crystal, space group, system, theory, result
Ca5NbN4F2, Amm2, -, r²SCAN+D3(BJ)-ATM, density of states within about 0.4 eV of the Fermi level 0.197 states/eV per atom
vanadium trifluoride, Pm-3m, "Cu_i⁰ defect, supercell size: 32 atoms", PBEsol, density of states within about 0.4 eV of the Fermi level 0.567 states/eV per atom; spin polarisation near the Fermi level 99.98 %; net spin moment of the cell 17 μB; largest spin moment on one atom 1.687 μB
HfZrZn4, F-43m, "V_Zr⁰ defect, supercell size: 24 atoms", PBEsol, density of states within about 0.4 eV of the Fermi level 0.754 states/eV per atom
yttrium tetraboride, P4/mbm, "Ta_Y defect, 1-in-8 replacement", r2SCAN, density of states within about 0.4 eV of the Fermi level 0.125 states/eV per atom